First-principles data

A15 Mo$_{3}$Ir, under 7.5 GPa
functional: BEEF-vdW
remark: without LO-TO splitting
highest phonon wavenumber at q = 0 (without LO–TO splitting): 282 cm^-1

Zr$_{2}$AlO [P6$_{3}$/mmc]
functional: GGA-PBEsol
remark: without LO-TO splitting
highest phonon wavenumber at q = 0 (without LO–TO splitting): 471 cm^-1

Ca$_{3}$SeC$_{3}$ [P-6m2]
functional: PET-MAD-S 1.6+D3(BJ) (machine-learned potential)
remark: without LO-TO splitting
highest phonon wavenumber at q = 0 (without LO–TO splitting): 1757 cm^-1

Ca2BiIO6 [R3]
functional: SevenNet-0 (machine-learned potential)
remark: without LO-TO splitting
highest phonon wavenumber at q = 0 (without LO–TO splitting): 662 cm^-1

SrTaNO2 [Ima2]
functional: GGA-PBEsol
remark: without LO-TO splitting
highest phonon wavenumber at q = 0 (without LO–TO splitting): 969 cm^-1

ZrN [P-62m], (0001) biaxial strain, ε = +2.4%
functional: r²SCAN
remark: without LO-TO splitting
highest phonon wavenumber at q = 0 (without LO–TO splitting): 633 cm^-1

KLaO2 [P63/mmc]
functional: r2SCAN+D4
remark: without LO-TO splitting
highest phonon wavenumber at q = 0 (without LO–TO splitting): 445 cm^-1

CaInAlGe2 [P3m1]
functional: HISS
remark: without LO-TO splitting
highest phonon wavenumber at q = 0 (without LO–TO splitting): 290 cm^-1

Ag2CuTaTe4 [P-42m], at 6 GPa
functional: r²SCAN
remark: without LO-TO splitting
highest phonon wavenumber at q = 0 (without LO–TO splitting): 223 cm^-1

TaMoCo$_{4}$ [F-43m]
functional: HSE
remark: without LO-TO splitting
highest phonon wavenumber at q = 0 (without LO–TO splitting): 391 cm^-1

ReRh$_{2}$ [Cmcm], (010) biaxial strain, ε = -2%
functional: GGA-PBEsol
remark: without LO-TO splitting
highest phonon wavenumber at q = 0 (without LO–TO splitting): 292 cm^-1

Na$_{3}$BiS$_{4}$ [I-43m]
functional: GGA-PBEsol
remark: without LO-TO splitting
highest phonon wavenumber at q = 0 (without LO–TO splitting): 321 cm^-1